Computed values

| Formula | Theory | Distance to the next valence band [eV] |
|---|---|---|
| elpasolite Rb2NaYF6 | r2SCAN | 0.00 |